First-principles data

r2SCAN+U predicts that iron(III) niobate (space group C2/m) has a bulk elastic modulus of 194 GPa.
r2SCAN+U predicts that the magnesium nickel platinum oxide Mg$_{4}$Ni$_{2}$PtO$_{8}$ (space group C2/m) has a ρ of 6.03 g/cm³ and a decomposition energy ΔE$_{d}$ (compound minus competing phases) of 142 meV atom⁻¹.